Formula & Symmetry & Case & Functional & Remark & Engineering tensile strain at peak stress [%] \\
\hline
MoSi$_{2}$ & P6$_{2}$22, No. 180 & C40-type structure, tensile axis [2$\bar{1}$$\bar{1}$0], uniaxial stress state & RPBE & not checked against measurements; treated as a metal, though r2SCAN gives it a small gap & 17.5 \\
AlAs & F-43m & in tension along [211], other stresses relaxed & DFT (PBEsol) & not checked against measurements & 20 \\
NiAl$_{3}$ & Pnma, No. 62 & D0_11 (Fe3C-type), axes ordered c < a < b, [001] tensile loading, lateral stresses relaxed to zero & r2SCAN meta-GGA & not checked against measurements & 15 \\
CdS & F$\bar{4}$3m, No. 216 & tensile loading in the [110] direction, uniaxial stress state & RPBE & not checked against measurements & 27.5 \\
TiB$_{2}$ & P6/mmm, No. 191 & AlB$_{2}$-type crystal, [2$\bar{1}$$\bar{1}$0] tensile test, cell otherwise free to relax & DFT (PBEsol) & not checked against measurements; in r2SCAN an instability sets in before the peak & 27.5 \\
InP & P6$_{3}$mc, No. 186 & wurtzite, uniaxial tension along [0001], all other stress components relaxed & r2SCAN meta-GGA & not checked against measurements & 16 \\
CoFe & Pm-3m & in tension along [100], other stresses relaxed & r2SCAN meta-GGA & not checked against measurements; the functionals may not fail in the same way & 19.2 \\
Sb$_{2}$Te$_{3}$ & R$\bar{3}$m, No. 166 & tetradymite structure, uniaxial tension along [10$\bar{1}$0], other stresses relaxed & optB88-vdW & not checked against measurements; in r2SCAN+rVV10 an instability sets in before the peak & 25 \\
Ni$_{2}$Si & Pnma, No. 62 & Co$_{2}$Si-type phase, cell edges b < a < c, stretched along [100] with zero transverse and shear stresses & DFT (PBEsol) & not checked against measurements & 7.5 \\
Ru & Fm$\bar{3}$m, No. 225 & tensile loading in the [221] direction, uniaxial stress state & r2SCAN meta-GGA & not checked against measurements; in r2SCAN an instability sets in before the peak & 15 \\
Ti$_{5}$Si$_{3}$ & P6$_{3}$/mcm, No. 193 & Mn$_{5}$Si$_{3}$-type crystal, [10$\bar{1}$0] tensile test, cell otherwise free to relax & DFT (PBEsol) & not checked against measurements; in r2SCAN an instability sets in before the peak & 25 \\
Pd$_{2}$Si & P$\bar{6}$2m, No. 189 & Fe$_{2}$P-type crystal, [0001] tensile test, cell otherwise free to relax & r2SCAN meta-GGA & not checked against measurements; in r2SCAN an instability sets in before the peak & 42.5 \\
ZrO$_{2}$ & P2$_{1}$/c, No. 14 & baddeleyite, a < b < c, β = 99°, uniaxial tensile stress along [010] & r2SCAN meta-GGA & not checked against measurements; the functionals may not fail in the same way & 11.2 \\